DFT results

crystal, space group, system, functional, remark, result
Ag3Zn6Ga2BO12, I222, -, DFT (LDA), doubtful: the gap is so narrow that the bands may be crossed or inverted, calculated band gap 0.06 eV
Ag5Al3, R3m, -, SevenNet-0 (machine-learned potential), -, V/N 17.3 A^3/atom
Y2PdAs2, P63mc, "(10-10) slab, 14.7 Å film", hybrid DFT (HSE06), -, calculated band gap 0.00 eV
nordenskiöldine (CaB2SnO6), -, -, DFT (LDA), -, calculated band gap 4.23 eV
MoRh4Pt4, I4/mmm, "(100) slab, 16.3 Å film", DFT (r2SCAN), -, mean nearest-neighbor separation 2.676 angstrom; slab thickness d between the centres of the outermost atoms 14.89 angstrom; shortest interatomic distance d_min 2.597 angstrom
Sc2ZrNiAu2Al3, Amm2, -, DFT (LDA), -, D(E) averaged from about 0.2 eV below to about 0.2 eV above EF 0.468 states/eV per atom
Rb2CuAuIBr5, Fmm2, -, DFT-PBEsol, -, E_form -0.99 eV per atom
Mn4RhCo3, I4/mmm, -, PBEsol+SOC, -, D(E) averaged from about 0.2 eV below to about 0.2 eV above EF 0.787 states/eV per atom; maximum site-projected spin moment 2.957 μB; magnitude of the largest atomic orbital magnetic moment 0.046 μB
TaSn2S2Se4, C2/m, "sheet, 1 layer", r²SCAN+D3(BJ), -, E_form -0.53 eV per atom
Ba2UCu2S5, C2/m, -, PBEsol+SOC, "doubtful: the moment doesn't fit the electron count, so bands are partly filled on this k-mesh", maximum site-projected spin moment 1.608 μB; magnitude of the largest atomic orbital magnetic moment 2.143 μB
NbRu2Fe, P4/mmm, "(110) surface, 6.6 Å film", mBEEF, doubtful: it includes the strain energy of another functional's geometry, surface energy σ 2.37 J/m2
Hf4AuZnC2, P-6m2, -, DFT (r2SCAN), -, lattice parameter a 3.270 angstrom; unit-cell edge length c 14.10 angstrom
Pd4Ag, Immm, -, DFT (r2SCAN), -, D(E) averaged from about 0.2 eV below to about 0.2 eV above EF 1.598 states/eV per atom
FeCoNi3, R3m, "(11-20) slab, 7.4 Å film", DFT (r2SCAN), -, D(E) averaged from about 0.2 eV below to about 0.2 eV above EF 0.898 states/eV per atom; spin polarization around the Fermi energy -63.11 %; maximum site-projected spin moment 3.251 μB
YInSe3, P3m1, "Sb_Se center (next to 1 In), 1 in 27", MACE-MPA-0+D3(BJ) (machine-learned potential), -, substitution energy E_sub 2.23 eV
HfPtS2Se2, P-3m1, -, r²SCAN+rVV10, -, calculated max. energy gap near EF 0.660 eV; calculated highest occupied to lowest unoccupied eigenvalue gap 0.660 eV
Co5Rh2Ni, Cm, -, DFT-PBEsol, -, net magnetization 1.27 μB/atom
Pb3Sn2S4Se, I4mm, "(110) slab, 11.7 Å film", DFT (r2SCAN), -, EA 3.10 eV
MgY2Sc, -, "film, in (110) orientation,, about 7 Å thick", DFT (LDA), -, work function 3.30 eV
Hf2Ru6B, Fm-3m, "Ga_B center, 1 in 4", r²SCAN+D3(BJ)-ATM, -, D(E) averaged from about 0.4 eV below to about 0.4 eV above EF 0.996 states/eV per atom
MoRuAl, I4mm, "(110) slab, 8.3 Å film", r²SCAN+SOC, -, D(E) averaged from about 0.2 eV below to about 0.2 eV above EF 0.563 states/eV per atom
Au3Ag2, P4/m, -, hybrid DFT (HSE06), doubtful: it includes the strain energy of another functional's geometry, E_form -0.06 eV per atom
HfZrC, P3m1, "O substituting for C, 1 in 9", MACE-MPA-0 (machine-learned potential), -, substitution energy E_sub -3.54 eV
CuIn2Sb2, P21/c, -, PET-OMAD-S (machine-learned potential), -, softest optical mode frequency at q = 0 (negative if unstable) 34.48 cm⁻¹